Calculated properties

Within DFT (r2SCAN), monoclinic Ba₈PtIn₂ (C2/m) is found to have a V/N of 51.7 Å3/atom.